| Compound | Space group | System | Functional | Formation energy E_f [eV] |
|---|---|---|---|---|
| InGa₂N₂As | Imm2 | point defect V_Ga (q = 0) (next to 4 N), 30-atom simulation cell, with respect to the elemental phases | GGA-PBEsol | 1.90 |